Simulation summary

## Cr2GaC MAX phase (P63/mmc), Mo substituting for Ga, 1 in 8
DFT (r2SCAN) results
remark: doubtful: the cells may be in different spin or electronic states, so their differences needn't come from the stated change
average DOS within approximately ±0.4 eV of the Fermi level: 0.788 states/eV per atom
net μ_spin per cell: 29.15 μ_B

## O3VY (Pnma), point defect As(O) (4-fold site), 1/24 substitution
r²SCAN+D3(BJ) results
net μ_spin per cell: 15 μ_B
largest on-site spin moment: 1.602 μ_B

## fluorite-type In2Pt, point defect W(In), 1/16 substitution
DFT (PBEsol) results
average DOS within approximately ±0.4 eV of the Fermi level: 0.484 states/eV per atom

## La2NiCuGe4 (C2), Pb substituting for Ge (site 2 of 4), 1 in 16
DFT (PBEsol) results
substitution energy E_sub: 1.11 eV